DFT results

| Compound | System | Theory | Remark | Isotropic hyperfine coupling constant of ¹⁷⁷Hf [MHz] | Dipolar ¹⁷⁷Hf hyperfine coupling constant T (A∥ = a_iso + 2T) [MHz] |
|---|---|---|---|---|---|
| m-hafnia | Se_O, charge -1, spin 1/2, on the O site with 3 Hf at a mean 2.08 Å, about C1 symmetry, nucleus: Hf with 7 O at 2.05 to 2.27 Å, 5.53 Å from the atom with the most spin | PBEsol on HSE06 geometries | hardly checked against measurements for such a metal; the orbital term is left out, and may be large; the isotropic part lacks core polarization | 12.7 | -0.37 |